{"compound": "tetragonal MgO6Sr2W(101)", "system": "terminated by a half-occupied layer of Mg, with O beneath, from the bulk band edges", "method": "HSE06 hybrid DFT", "ionization potential [eV]": 5.29}
{"compound": "cubic perovskite CsF3Hg(100)", "system": "terminated by a half-occupied layer of CsF, with HgF2 beneath", "method": "r2SCAN meta-GGA", "mean of the two principal surface stresses (tension positive) [N/m]": -0.2}
{"compound": "thiospinel CoRh2S4(100)", "system": "terminated by 2 S, with 2 Rh beneath, from the bulk band edges", "method": "HSE06 hybrid DFT", "ionization potential [eV]": 6.99}
{"compound": "scheelite-type CaMoO4", "space_group": "I41/a", "system": "(101) surface, ending in CaO over O", "method": "r2SCAN meta-GGA", "mean of the two principal surface stresses (tension positive) [N/m]": -0.1}
{"compound": "cubic perovskite AgF3Zn(210)", "system": "ZnF2-terminated, with AgF beneath, from the bulk band edges", "method": "HSE06 hybrid DFT", "electron affinity χ [eV]": 4.31}
{"compound": "silver molybdenum oxide (Ag2Mo2O7)", "space_group": "P-1", "system": "(010) surface, terminated by 2 O, with O beneath, from the bulk band edges", "method": "r2SCAN meta-GGA", "electron affinity χ [eV]": 4.09}
{"compound": "2H-CuO2Sc(21-30)", "space_group": "P6_3/mmc", "system": "CuO2-terminated, with 2 Sc beneath", "method": "r2SCAN meta-GGA", "γ_surf [J/m2]": 1.11}
{"compound": "AsIn2P", "space_group": "P-4m2", "system": "P_{As} defect, at the allowed chemical potentials that minimize its formation energy", "method": "r2SCAN+rVV10 with HSE06 band edges", "formation energy (charge 0, Fermi level at VBM) [eV]": 0.01}
{"compound": "kagome-staircase Ni3O8V2(010)", "system": "terminated by a half-occupied layer of NiO2, with NiVO2 beneath", "method": "r2SCAN+U", "γ_surf [J/m2]": 1.39}
{"compound": "IrIn3", "space_group": "Pnma", "system": "neutral Ir vacancy, Ir-rich", "method": "r2SCAN meta-GGA", "unrelaxed defect formation energy [eV]": 1.72, "total moment difference (final − initial) [μ_B]": 0.0}
{"compound": "monoclinic perovskite BiO3Sc", "method": "r2SCAN meta-GGA", "energy above hull (E_hull) [meV atom⁻¹]": 25, "cohesion energy [eV/atom]": 5.51, "calculated density [g/cc]": 7.28, "ΔH_f (incl. SOC) [eV/atom]": -2.459}
{"compound": "barium nickel silicide (BaNiSi2)", "space_group": "Pmmn", "system": "(011) surface, Ba-terminated, with Si beneath", "method": "r2SCAN meta-GGA", "γ_surf [J/m2]": 1.17}